compound & system & functional & remark & result \\
\hline
bare NiSi(010), in the setting Pnma, whose b is the shortest axis & surface Ni atom (bonded to 5 Si; 0.1 Å below the surface's top heavy atom; one of 4 alike) & r2SCAN ΔSCF on r2SCAN+rVV10 geometries & its lab check passed, but had no case like this; the thin slab distorts; the surface is metastable, as it has a lower form & core-level Ni 2p3/2 binding-energy shift (relative to the substrate's own line) -0.92 eV; initial-state part of the Ni 2p3/2 shift (relative to the substrate's own line) -0.83 eV; final-state (screening) part of the Ni 2p3/2 shift (relative to the substrate's own line) -0.09 eV \\
gaseous bis(acetylacetonato)nickel (Ni(acac)2) & Ni atom (bonded to 4 O), isolated molecule & r2SCAN ΔSCF on r2SCAN+rVV10 geometries & its lab check passed, but lacked some of these elements; functionals disagree widely; less sure for a transition metal in a compound & core-level Ni 2p3/2 binding-energy shift (relative to Ni bonded to 4 C in gaseous Ni(CO)4) -2.03 eV; initial-state part of the Ni 2p3/2 shift (relative to Ni bonded to 4 C in gaseous Ni(CO)4) -2.47 eV; final-state (screening) part of the Ni 2p3/2 shift (relative to Ni bonded to 4 C in gaseous Ni(CO)4) 0.44 eV \\